{"compound": "gaseous HfF4(NHMe2)", "system": "name: (dimethylamine)tetrafluorohafnium", "method": "ωB97M-V without VV10//ωB97X-D3(BJ)", "μ [D]": 5.82}